Q: What does hybrid DFT (HSE06) give for a (010)-oriented surface of VAgP2S6 [P2/c] (Ag-terminated, with 2 S beneath, from the bulk band edges)?
A: The E_vac − E_VBM is 6.16 eV.

Q: What does DFT (r2SCAN) give for a (100)-oriented surface of HfCu2Te3 [C2/m] (Cu-terminated, with Te beneath, from the bulk band edges)?
A: The E_vac − E_VBM is 4.54 eV.

Task: estimate the hybrid DFT (HSE06) result for the (101) surface of Ag2AlBS4 [I-4] (ending in S over B, from the bulk band edges).
Answer: E_vac − E_VBM 6.73 eV

Task: estimate the hybrid DFT (HSE06) result for a (011)-oriented surface of ZnRb2I4 [P21/m] (Rb-terminated, with I beneath, from the bulk band edges).
Answer: E_vac − E_VBM 6.03 eV

Task: estimate the r2SCAN+rVV10 result for a (130)-oriented surface of HfSe3 [Cmcm] (Se-terminated, with Se and HfSe beneath, from the bulk band edges).
Answer: E_vac − E_VBM 5.34 eV

Task: estimate the r2SCAN+rVV10 result for a (001)-oriented surface of GeNTe [C2/m] (N-terminated, with N beneath, from the bulk band edges).
Answer: E_vac − E_VBM 4.04 eV

Task: estimate the hybrid DFT (HSE06) result for a (001)-oriented surface of SnHg2S2Br2 [P21/c] (terminated by 2 Br (out of HgBr2), with Sn, S and Sn beneath, from the bulk band edges).
Answer: E_vac − E_VBM 6.37 eV

Q: What does hybrid DFT (HSE06) give for a (001)-oriented surface of GdLiCl4 [I41/a] (terminated by 2 Cl, with LiGd beneath, from the bulk band edges)?
A: The E_vac − E_VBM is 8.96 eV.

Q: What does hybrid DFT (HSE06) give for the (110) surface of Zn2SiO5 [Imm2] (ending in half a plane of O over ZnO, from the bulk band edges)?
A: The E_vac − E_VBM is 7.66 eV.

Task: estimate the hybrid DFT (HSE06) result for the (001) surface of CaB3O3(OH)5·H2O [P-1] (ending in H over H and O3H2, from the bulk band edges).
Answer: E_vac − E_VBM 7.78 eV

Task: estimate the DFT (r2SCAN) result for a (001)-oriented surface of CsB3O5 [P212121] (terminated by a half layer of O, with B, a half layer of O, O, Cs, B, B, O, O, O, O, B, B, Cs, O, 2 O, B, B, 2 O and O beneath, from the bulk band edges).
Answer: E_vac − E_VBM 7.74 eV

Q: What does hybrid DFT (HSE06) give for the (001) surface of LaMnTeO6 [C2/c] (ending in half a plane of La over O, from the bulk band edges)?
A: The E_vac − E_VBM is 4.06 eV.

Q: What does DFT (r2SCAN) give for a (311)-oriented surface of half-Heusler SnAuEr [F-43m] (terminated by a half layer of Au, with Sn beneath, from the bulk band edges) (remark: 4f levels left out)?
A: The E_vac − E_VBM is 4.06 eV.

Task: estimate the r2SCAN+rVV10 result for the (001) surface of Sb8Se9S3 [P-1] (ending in 2 Se over 2 Sb and Se, from the bulk band edges).
Answer: E_vac − E_VBM 5.37 eV

Task: estimate the DFT (r2SCAN) result for a (172)-oriented surface of Sn2IF3 [Cmcm] (terminated by Sn0.5I0.5 (out of Sn2IF3), with Sn1.5I0.5F3 (out of Sn2IF3) and Sn2IF3 beneath, from the bulk band edges).
Answer: E_vac − E_VBM 5.70 eV

Task: estimate the hybrid DFT (HSE06) result for a (100)-oriented surface of Cs3SbS4·H2O [P21/c] (S-terminated, with Cs beneath, from the bulk band edges).
Answer: E_vac − E_VBM 5.82 eV